Computed values

Task: estimate the optB88-vdW//r2SCAN+rVV10 result for the reaction O-H* + SiH3Me → O-SiH2Me* + H2 (SiH3Me = methylsilane) on amorphous SiO2 with 4.1 OH per nm² (1.45 nm² cell) (remark: r2SCAN+rVV10 missed its lab check on barriers; one patch of a glass that a learned potential made; the slab has a lower form).
Answer: activation barrier (from the adsorbed state) 1.56 eV and transition-state energy (relative to the separated reactants) 0.91 eV